Simulation summary

r2SCAN predicts that the Mg-O pair (Mg on Mo's site and interstitial O) in Mo [Im-3m] (108-site supercell, 1.84 Å apart, sharing 4 host neighbours, O beside 5 Mo) has a change in the relaxation volume on pairing of -2.6 Å³, a largest displacement of a host atom of 0.28 Å, a Bader charge of Mg of 1.52 e, a shortest Mg-Mo distance of 2.64 Å, a displacement of Mg off the lattice site of 0.36 Å and a Bader charge of O of -1.33 e. rev-vdW-DF2 gives a PtSSe (S-Pt-Se from the bottom) on PtSe₂ bilayer in AbC CbA stacking (sites lettered from the bottom, anions in capitals, strained to a common lattice) (remark: not checked against measurements; sensitive to the choice of valence shells) an energy relative to AbC AcB stacking of 122.91 meV per unit cell and an interlayer spacing between the facing atomic planes of 3.666 Å. LAK + Landauer transport predicts that copper incorporated on the aluminum sublattice at the Σ5 (210) symmetric tilt grain boundary about [001] in CsCl-type NiAl (5.45 solute atoms per nm²) (remark: the same calculation in r2SCAN missed its lab check on pure metals' clean boundaries; may not be converged) has a specific resistance added to the clean boundary's of 0.159 fΩ m², a specific resistance of 1.01 fΩ m², a mean electron reflection probability of 50.6 % and a Landauer conductance per area of 0.5010 ×10¹⁵ S/m². r2SCAN+rVV10 gives S at the O site near the interface of a-HfO₂ on ML MoS₂ (1.4 Å into the amorphous HfO2 from interface 2, at a site bonded to 3 Hf, Fermi level at the VBM of monolayer MoS2, against orthorhombic S8 and O2 molecules) (remark: one site in one model; includes a wider rearrangement of the stack; not converged with the cell's size; an unsure charge correction; not checked against measurements) a formation energy (charge +6) of -0.38 eV and a formation energy (charge +5) of -0.24 eV. optB88-vdW//rev-vdW-DF2 gives the reaction AlH2(iPr-amd)* → AlH2* + iPr-amd* on Co(0001) (iPr-amd: N,N'-diisopropylacetamidinate) (remark: the same calculation in rev-vdW-DF2 missed its lab check; only an estimate, as no saddle converged; a reactant or product has no intact minimum; further bonds break past the saddle) an activation barrier from the adsorbed reactant of 1.51 eV and an energy of the transition state relative to the gas-phase reactant of -0.64 eV. r2SCAN predicts that the Ga–H complex (Ga_Al–Hᵢ) in alpha-alumina [R3̄c] (net spin 1 μB at charge -2 and 0 μB at charge -3, in a metastable form at charge -3) (remark: the pair isn't bound at some charges; one charge would lose its carrier to a band) has a mass-weighted displacement ΔQ between the charge states (-2/-3) of 1.63 amu^½ Å and a largest displacement of an atom between the charge states (-2/-3) of 0.14 Å. r2SCAN+rVV10 predicts that the band of the C-O stretch of CO bonded to Ru (the lower in wavenumber of 2 such; one mode per cell) at the reacting site after the step O-Ru(C5H5)(CO)2* + H2O → O-Ru(OH)(CO)2* + CpH (earlier: RuCpEt(CO)2 binds at O-H and loses Et as C2H6) on low-cristobalite SiO₂(101) (single-silanol coverage: 4.9 nm⁻²) (1.6 nm² cell) (remark: not checked against measurements; the product may have lower forms) has an infrared intensity (per cell, field normal to the surface) of 110 km/mol. RPBE//r2SCAN+rVV10 predicts that the etch step (*Ge)GeH(OH)2 + H2O(g) → *GeH + GeH(OH)3(g) (H2O breaking the last Ge-Ge back bond) on Ge(111):H (1 H per top Ge) (1.25 nm² cell) (remark: not checked against measurements) has an adsorption energy before reaction (negative if bound) of -0.15 eV, a reaction energy (from the separated reactants to the separated products) of 0.00 eV, a reaction energy (from the separated reactants to the adsorbed products, before desorption) of 0.17 eV and a desorption energy of the gaseous product of -0.16 eV. G0W0@ωB97X-D3(BJ)//ωB97X-D3(BJ) gives gaseous P(NMe2)3 (name: tris(dimethylamino)phosphine) a binding energy of occupied level 7 (counted from the highest, with levels of like energy grouped) of 12.9 eV, a binding energy of occupied level 8 (counted from the highest, with levels of like energy grouped) of 13.2 eV, a binding energy of occupied level 9 (counted from the highest, with levels of like energy grouped) of 13.7 eV, a binding energy of occupied level 10 (counted from the highest, with levels of like energy grouped) of 14.1 eV, a binding energy of occupied level 11 (counted from the highest, with levels of like energy grouped) of 14.5 eV and a binding energy of occupied level 12 (counted from the highest, with levels of like energy grouped) of 14.8 eV. harmonic transition-state theory on r2SCAN+rVV10//rev-vdW-DF2 predicts that the reaction SiH2I2* → SiH2I* + I* on Si-terminated IrSi(011) (axes b < a < c) precovered with 7.6 Si per nm² (1.57 nm² cell) (remark: the same calculation in rev-vdW-DF2 missed its lab check on clean surfaces' barriers; DFT didn't follow the whole path) has a log10 of the forward rate constant in s⁻¹ (200 °C) of 11.1, a log10 of the forward rate constant in s⁻¹ (300 °C) of 11.3, a log10 of the forward rate constant in s⁻¹ (400 °C) of 11.5 and a log10 of the reaction probability per collision from the gas (300 °C) of -0.5. HISS predicts that Cl_O in amorphous Ga-Zn oxide (Ga:Zn = 1:1) (mean over sites) (remark: a learned potential made the glass; not checked against measurements) has a Fermi level, counted upwards from the conduction band minimum, at which the ion takes two electrons and parts into a neutral O vacancy and a distant ion (charge +1) of -0.26 eV. r2SCAN gives the C–vacancy complex (Cᵢ–V_Al) in tantalum trialuminide [I4/mmm] (vacancy on the 2b Al site, D022 structure) a relaxation volume (256-site supercell) of 3.6 Å³, a distance from the defect atom to the nearest Ta atom of 2.03 Å, a distance from the C defect atom to the center of the vacant site of 1.83 Å and a Bader charge of the C defect atom of -2.69 e. r2SCAN+rVV10 predicts that a C atom (in C4H10Al; bonded to 3 H and C; C-C 1.54 Å) of the adsorbed product of the step O-H* + AlEt3 → O-AlEt2* + C2H6 on amorphous Ta2O5 with 4.7 OH per nm² (coverage 0.79 per nm²) (remark: one small patch, and a learned potential made the glass; the surface is metastable, as it has a lower form; the product may have lower forms) has a shortest bond length C-H of 1.09 Å, a longest bond length C-H of 1.10 Å and a height above the adsorbate-free surface's top heavy atom of -0.1 Å. r2SCAN+rVV10 with HSE06 band edges gives an interstitial Au atom in 1T-hafnium disulfide (remark: a lower state may be missing; a charge may not be stable; such peaks were too low in GaN) an emission peak if radiative (electron capture at charge +2) of 0.97 eV. PBEsol gives the band of the symmetric N-C stretch of CH3 bonded to N (the higher in wavenumber of 2 such; 3 modes per cell) at the reacting site after the step Hf(NMe2)4 → Hf(NMe2)3* + NMe2* on bare AlN(10-10) (0.9 nm² cell) (remark: not checked against measurements; the product may have lower forms) an infrared intensity (per cell, field normal to the surface) of 33 km/mol. ωB97X-D3(BJ) gives an intermediate in the gas-phase ligand metathesis MoH(O)₂Br + BH₃ → MoH₂(O)₂ + BH₂Br (singlet, whose only reacting bonds are the old Mo-Br and the new Mo-H, off the path) a B-Br distance (bond that the reaction forms) of 4.78 Å and a B-Br Mayer bond order (bond that the reaction forms) of 0.00. r2SCAN+rVV10 gives 12.5 cat% Y-doped t-HfO₂ (P42/nmc) with charge-compensating vacancies on 3.12% of the oxygen sites and dopants filling, one after another, neighboring cation layers normal to the polar-phase b axis (stress-free, Hf28Y4O62 cell) (remark: the tetragonal cell is distorted, and is tetragonal only on average) a volume per cation site of 33.49 Å³. r2SCAN with HSE06 band edges predicts that Re on the Be site in wurtzite beryllium oxide [P6₃mc] (with the pure elements as reservoirs) (remark: not checked against measurements) has a formation energy with Fermi level in mid gap of 11.21 eV and a most stable charge with Fermi level in mid gap of 1 e. LAK on r2SCAN geometries predicts that an O atom (bonded to 2 In and 2 Zn; 2.98 Å from the defect) at interstitial H (charge -1; as a hydroxyl; nearest metals Zn at 2.4 Å, In at 2.6 Å, In at 2.7 Å, Zn at 2.8 Å and In at 2.9 Å) in a-In-Zn-O (cation ratio In:Zn = 2:1) (remark: such values missed their lab check; a learned potential made the glass; it may ionize in a larger cell; metals trap two of the electrons, and in HSE06 such forms are almost never as stable as charge +1; includes a lasting rearrangement of the glass) has a quadrupole coupling C_Q of ¹⁷O of 1.48 MHz. rev-vdW-DF2 predicts that Ni(CH₂CHCH₂)₂* + H* → Ni(CH₂CHCH₂)* + CH₃CHCH₂* on Al-terminated Ni₂Al₃(101̄1) (remark: this method puts whole depositions too far uphill) has a reaction energy (each species adsorbed separately) of -0.81 eV. RPBE gives P on Si's site near Si on V's site in vanadium disilicide [P6₂22] (remark: not checked against measurements) a formation energy relative to that of off-center P on V's site of -0.21 eV. HSE06 at r2SCAN's lattice gives the Mg–F complex (Mg_Si–Fᵢ) in 4H-silicon carbide [P6₃mc] (4H polytype, charge 0, Cs symmetry, local vibrational mode: the 2nd highest of 6, mainly a stretch of C-F) (remark: may lie within the host's longitudinal optical band) a harmonic wavenumber of 1013 cm-1. r2SCAN gives an O atom (bonded to 2 In and 1 Ga; 3.52 Å from the defect) at an O vacancy holding one H (charge -1; as H on metal; the missing O was bonded to 1 In and 2 Ga; nearest metals Ga at 1.8 Å, Ga at 2.0 Å, In at 2.5 Å, Zn at 3.3 Å and Ga at 3.4 Å) in amorphous 1:4:1 indium-gallium-zinc oxide (remark: not checked against measurements; a learned potential made the glass; it may ionize in a larger cell; metals trap two of the electrons, and in HSE06 such forms are almost never as stable as charge +1; without the cell's charged background, about 0.2 eV higher per unit of positive charge; with the core hole its sign may differ) an initial-state O 1s binding-energy shift (relative to its element's mean in the defect-free film) of 0.01 eV and an initial-state O 1s binding-energy shift (relative to the same atom without the defect) of -0.01 eV. transition-state theory on r2SCAN+rVV10 predicts that the reaction O-H* + InMe3 → O-InMe2* + CH4 (first ligand exchange) on TiN(111) terminated by a full O layer occupying the next N lattice sites, with one O in three bearing H (0.93 nm² cell) (remark: this method missed its lab check on barriers) has a log10 of the rate constant of crossing the barrier in s⁻¹ (from the adsorbed state, 100 °C) of 10.6, a log10 of the rate constant of crossing the barrier in s⁻¹ (from the adsorbed state, 200 °C) of 11.2, a log10 of the rate constant of crossing the barrier in s⁻¹ (from the adsorbed state, 300 °C) of 11.5 and a log10 of the rate constant of crossing the barrier in s⁻¹ (from the adsorbed state, 400 °C) of 11.8. harmonic transition-state theory on r2SCAN+rVV10//rev-vdW-DF2 predicts that the step SiH₃Cl* → SiH₂Cl* + H* on O-precovered CsCl-type RuSi(110) (Ru/Si termination, 13.4 O nm⁻²) (0.97 nm² cell) (remark: the same calculation in rev-vdW-DF2 missed its lab check on clean surfaces' barriers; the layer has a lower arrangement that the search missed; the surface itself rearranges; counts from the reactant's rearranged layer; may include a further rebuilding of the surface; may be too fast, as any rise to the separated fragments isn't counted) has a log10 of the reaction probability per collision from the gas (300 °C, if the layer doesn't block it) of -14.6. r2SCAN predicts that F at the (11-23)[1-100] symmetric tilt grain boundary in hcp Ru (most stable site, one solute atom per 0.83 nm²) has a shortest F-Ru distance from the solute of 2.17 Å, a Bader charge of the F solute of -0.71 e and a Voronoi volume of the F solute of 14.8 Å³. r2SCAN on HSE06 geometries predicts that Pt on the Zr site in monoclinic zirconia [P2₁/c] (charge -3, spin 1/2, about C1 symmetry, nucleus: O with 1 Pt at 2.03 Å and 3 Zr at 2.07 to 2.23 Å, 2.03 Å from the atom with the most spin) (remark: this charge is never the stable one; in a test radical the isotropic part was over 25% off the all-electron value) has an isotropic ¹⁷O hyperfine coupling a of -10.0 MHz and an axial ¹⁷O hyperfine coupling b (A∥ = a + 2b) of -2.44 MHz. r2SCAN+rVV10 predicts that the reaction OH* + EtOH → OEt* + H2O (surface group's replacement) on hydroxylated monoclinic HfO₂(1̄11) surface bearing 2.3 terminal OH and 2.3 bridging OH per nm² (1.31 nm² cell) has a zero-point correction to the adsorption energy before reaction of 0.06 eV and a zero-point correction to the reaction energy (from the separated reactants to the separated products) of -0.06 eV. rev-vdW-DF2 gives POF₃_ads on rhodium (100) a shortest bond from adsorbate O to surface Rh of 2.04 Å, a shortest bond from adsorbate P to surface Rh of 2.47 Å, a O-P bond length within the adsorbate of 1.76 Å and a longest P-F bond length within the adsorbate of 1.67 Å. r2SCAN-D4//ωB97X-D3(BJ) predicts that the gas-phase dissociative ionization e⁻ + CrCp(CO)(NO) → CrCp(CO) + NO⁺ + 2 e⁻ (remark: not checked against measurements) has a thermochemical threshold energy at 0 K of 12.04 eV. PBE0-D3(BJ)/SMD//B3LYP-D4 predicts that the aqueous cleavage of the Sn-O bond of Sn(OH)3-OIn(OH)2(H2O) (a cluster model of an oxide of In, Ga, Zn or Sn, such as IGZO or ITO) by H2O2 (keeping its O-O bond) (3 further explicit waters, etchant at 1 mol/L, a path on which the metal first binds the new group) (remark: this method missed its lab check; includes the metal's uptake of water; the metal may hold too few waters; forms with a further bridge, which can be much lower, were left out) has a Gibbs energy of the reactant complex relative to the separated reactants (25 °C) of -79.4 kJ/mol, a Gibbs energy of the first transition state relative to the separated reactants (Sn-O forms and H transfer, 25 °C) of -53.7 kJ/mol, a Gibbs energy of the intermediate relative to the separated reactants (with the bond whole and a new group other than water on the metal, 25 °C) of -78.4 kJ/mol, a Gibbs energy of the second transition state relative to the separated reactants (Sn-O breaks, 25 °C) of -38.6 kJ/mol and a Gibbs energy of the product complex relative to the separated reactants (25 °C) of -52.2 kJ/mol. r2SCAN+rVV10 on r2SCAN geometries gives cleavage along a (111) plane doped with Al at Ir sites in iridium [Fm3̄m] (3.91 Al per nm² or 1 per 4 primitive cells of the plane, neutral cell, cut between atomic planes 2.22 Å apart) (remark: the same calculation in r2SCAN missed its lab check) a change in the relaxed work of separation per Al atom (its segregation energy from the crystal to the new surface, negative if it embrittles) of -0.15 eV and a relative change in the relaxed work of separation (from the pure crystal's) of -1.5 %.